Computed values

Formula & Space group & Method & Result \\
\hline
Rb3Ce3CrSe8 & R-3m & r²SCAN+rVV10 & plasma frequency 0.12 eV; √⟨v_F²⟩ 0.11 ×10⁵ m/s; ρ$_0$ × λ 540 ×10⁻¹⁶ Ω m²; min. plasma freq. 0.01 eV; largest principal plasma frequency 0.14 eV; figure of merit ρλ along the optimal transport axis 366 ×10⁻¹⁶ Ω m² \\
HfTi$_2$Zn & No. 123 & r²SCAN & plasma frequency 2.50 eV; √⟨v_F²⟩ 2.30 ×10⁵ m/s; ρ$_0$ × λ 20.7 ×10⁻¹⁶ Ω m²; min. plasma freq. 2.18 eV; largest principal plasma frequency 3.04 eV; figure of merit ρλ along the optimal transport axis 15.4 ×10⁻¹⁶ Ω m² \\
Sr9Pb3N2 & P-3m1 & r²SCAN & plasma frequency 1.92 eV; √⟨v_F²⟩ 3.11 ×10⁵ m/s; ρ$_0$ × λ 46.9 ×10⁻¹⁶ Ω m²; min. plasma freq. 1.79 eV; largest principal plasma frequency 1.98 eV; figure of merit ρλ along the optimal transport axis 43.7 ×10⁻¹⁶ Ω m² \\
HfSc$_6$Zr$_5$ & No. 12 & r²SCAN & plasma frequency 3.56 eV; √⟨v_F²⟩ 2.72 ×10⁵ m/s; ρ$_0$ × λ 11.4 ×10⁻¹⁶ Ω m²; min. plasma freq. 2.88 eV; largest principal plasma frequency 3.88 eV; figure of merit ρλ along the optimal transport axis 9.83 ×10⁻¹⁶ Ω m² \\
FePtV$_6$ & No. 200 & r²SCAN & plasma frequency 2.70 eV; √⟨v_F²⟩ 2.37 ×10⁵ m/s; ρ$_0$ × λ 17.3 ×10⁻¹⁶ Ω m² \\
Ru$_3$V$_2$ & No. 139 & r²SCAN & plasma frequency 3.39 eV; √⟨v_F²⟩ 2.82 ×10⁵ m/s; ρ$_0$ × λ 13.6 ×10⁻¹⁶ Ω m²; min. plasma freq. 2.10 eV; largest principal plasma frequency 3.87 eV; figure of merit ρλ along the optimal transport axis 10.8 ×10⁻¹⁶ Ω m² \\
Sr2CuGa7 & P-4m2 & r²SCAN & plasma frequency 4.63 eV; √⟨v_F²⟩ 7.32 ×10⁵ m/s; ρ$_0$ × λ 17.9 ×10⁻¹⁶ Ω m²; min. plasma freq. 3.12 eV; largest principal plasma frequency 5.22 eV; figure of merit ρλ along the optimal transport axis 14.6 ×10⁻¹⁶ Ω m² \\
GaGeNaTe$_3$ & No. 63 & r²SCAN+rVV10 & plasma frequency 0.67 eV; √⟨v_F²⟩ 3.90 ×10⁵ m/s; ρ$_0$ × λ 461 ×10⁻¹⁶ Ω m²; min. plasma freq. 0.33 eV; largest principal plasma frequency 0.91 eV; figure of merit ρλ along the optimal transport axis 281 ×10⁻¹⁶ Ω m² \\
KTa2Te4 & C2/m & r²SCAN+rVV10 & plasma frequency 1.66 eV; √⟨v_F²⟩ 2.46 ×10⁵ m/s; ρ$_0$ × λ 49.1 ×10⁻¹⁶ Ω m²; min. plasma freq. 1.01 eV; largest principal plasma frequency 2.39 eV; figure of merit ρλ along the optimal transport axis 27.9 ×10⁻¹⁶ Ω m² \\
Ru$_2$TiY & No. 123 & r²SCAN & plasma frequency 5.62 eV; √⟨v_F²⟩ 7.09 ×10⁵ m/s; ρ$_0$ × λ 11.5 ×10⁻¹⁶ Ω m²; min. plasma freq. 5.46 eV; largest principal plasma frequency 5.69 eV; figure of merit ρλ along the optimal transport axis 11.2 ×10⁻¹⁶ Ω m² \\
CuInLu & No. 189 & r²SCAN & plasma frequency 4.08 eV; √⟨v_F²⟩ 6.36 ×10⁵ m/s; ρ$_0$ × λ 19.6 ×10⁻¹⁶ Ω m²; min. plasma freq. 2.68 eV; largest principal plasma frequency 5.96 eV; figure of merit ρλ along the optimal transport axis 9.50 ×10⁻¹⁶ Ω m² \\
PdTeSe & P21/m & r²SCAN & plasma frequency 4.39 eV; √⟨v_F²⟩ 6.51 ×10⁵ m/s; ρ$_0$ × λ 17.6 ×10⁻¹⁶ Ω m²; min. plasma freq. 3.67 eV; largest principal plasma frequency 5.43 eV; figure of merit ρλ along the optimal transport axis 12.8 ×10⁻¹⁶ Ω m² \\
FGe$_3$Sr$_5$ & No. 140 & r²SCAN & plasma frequency 1.06 eV; √⟨v_F²⟩ 1.69 ×10⁵ m/s; ρ$_0$ × λ 81.3 ×10⁻¹⁶ Ω m²; min. plasma freq. 0.93 eV; largest principal plasma frequency 1.27 eV; figure of merit ρλ along the optimal transport axis 54.6 ×10⁻¹⁶ Ω m² \\
GeIr$_2$La$_2$ & No. 15 & r²SCAN & plasma frequency 2.33 eV; √⟨v_F²⟩ 2.85 ×10⁵ m/s; ρ$_0$ × λ 27.7 ×10⁻¹⁶ Ω m²; min. plasma freq. 2.11 eV; largest principal plasma frequency 2.71 eV; figure of merit ρλ along the optimal transport axis 21.3 ×10⁻¹⁶ Ω m² \\
PdRh$_3$Sn$_2$ & No. 65 & r²SCAN & plasma frequency 4.11 eV; √⟨v_F²⟩ 4.16 ×10⁵ m/s; ρ$_0$ × λ 12.7 ×10⁻¹⁶ Ω m²; min. plasma freq. 3.69 eV; largest principal plasma frequency 4.56 eV; figure of merit ρλ along the optimal transport axis 10.7 ×10⁻¹⁶ Ω m² \\
O$_6$Pd$_3$Sn & No. 65 & r²SCAN & plasma frequency 1.82 eV; √⟨v_F²⟩ 2.02 ×10⁵ m/s; ρ$_0$ × λ 34.1 ×10⁻¹⁶ Ω m²; min. plasma freq. 0.63 eV; largest principal plasma frequency 2.35 eV; figure of merit ρλ along the optimal transport axis 21.5 ×10⁻¹⁶ Ω m² \\